Computed values

- Ta4WGeB2 [No. 140]: r2SCAN plasma frequency ωp 3.39 eV, Fermi velocity vF (rms) 5.19 ×10⁵ m/s, λ × ρ0 24.3 ×10⁻¹⁶ Ω m², lowest plasma frequency ωp 3.34 eV, ωp,max 3.49 eV, ρ0λ along the best axis 23.6 ×10⁻¹⁶ Ω m²
- CsLaGe2Br8 [No. 2]: r2SCAN+rVV10 shifted to the HSE06 gap long-wavelength refractive index 1.96, ε∞ 3.85, real refractive index (589 nm) 2.04, birefringence Δn at long wavelengths 0.155, birefringence (λ = 589 nm) 0.196, Abbe no. 16
- SmPS [Pnma]: r2SCAN single-crystal elastic constant C11 176 GPa, single-crystal elastic constant C12 18.7 GPa, single-crystal elastic constant C13 49.5 GPa, single-crystal elastic constant C22 203 GPa, single-crystal elastic constant C23 40.9 GPa, single-crystal elastic constant C33 154 GPa
- Ti6RhGa [No. 38]: r2SCAN principal component of the electric field gradient at the rhodium site 2.33 ×10²¹ V/m², Rh quadrupolar asymmetry parameter ηQ 0.10, principal component of the electric field gradient at the gallium site -1.99 ×10²¹ V/m², Ga quadrupolar asymmetry parameter ηQ 0.95, Ga quadrupolar coupling constant CQ (absolute value) 8.25 MHz, max. NQR freq. (Ga) 4.70 MHz
- K3Sr2PaS6 [No. 12]: r2SCAN+rVV10 shifted to the HSE06 gap long-wavelength refractive index 2.05, ε∞ 4.20, real refractive index (589 nm) 2.14, birefringence Δn at long wavelengths 0.056, birefringence (λ = 589 nm) 0.068, Abbe no. 16
- AgPdInO4 [No. 74]: r2SCAN principal component of the electric field gradient at the silver site 4.91 ×10²¹ V/m², Ag quadrupolar asymmetry parameter ηQ 0.28, principal component of the electric field gradient at the indium site -12.6 ×10²¹ V/m², In quadrupolar asymmetry parameter ηQ 0.78, In quadrupolar coupling constant CQ (absolute value) 235 MHz, max. NQR freq. (In) 37.2 MHz
- FeRhIr3B3 [No. 47]: r2SCAN formation enthalpy -0.27 eV atom⁻¹
- Ag2MgAlS4 [No. 82]: r2SCAN on-site magnetic moment m_S 0.10 μ_B